DFT results

| compound | space group | case | method | result |
|---|---|---|---|---|
| trigonal GaGeO3 | #162 | - | r2SCAN meta-GGA | lattice parameter a 4.969 Å; unit-cell edge length c 5.851 Å |
| monoclinic V5S8 | #12 | Au_V center (site 1 of 3), 1 in 10 | GGA-PBEsol | lattice parameter a 11.18 Å; unit-cell parameter b 6.554 Å; unit-cell edge length c 7.810 Å; average distance from the dopant site to its 6 nearest neighbors 2.512 Å; atomic volume change ΔΩ/Ω0 3.347 % |
| åkermanite-type Sr2CuSi2O7 | - | Bi_Cu center, 1 in 4 | r2SCAN meta-GGA | lattice parameter a 8.190 Å; unit-cell edge length c 5.113 Å; average distance from the dopant site to its 4 nearest neighbors 2.227 Å; atomic volume change ΔΩ/Ω0 2.921 % |
| Nb8Rh | I4/mmm | - | r2SCAN meta-GGA | lattice parameter a 9.753 Å; unit-cell edge length c 3.304 Å |